Calculated properties

We ran r2SCAN+U on KCrV2O7 (P2/c) and found that its Pugh's ratio B/G is 1.67, its vl is 5.83 km/s, its shear wave velocity is 3.36 km/s, its mean acoustic wave velocity is 3.73 km/s, its Debye temperature θD is 485 K and its κph,min is 1.3 W m-1 K-1.

When Sr2GaNbO6 (Fm-3m) is calculated with r2SCAN shifted to the HSE06 gap, the photon energy hν at the 10 per micron onset of direct absorption is 5.52 eV, the 589 nm absorption coefficient due to k-conserving transitions is 0.00 per μm and the limiting efficiency of a 0.5-micrometre-thick solar cell based on the direct absorption spectrum is 0.0 %.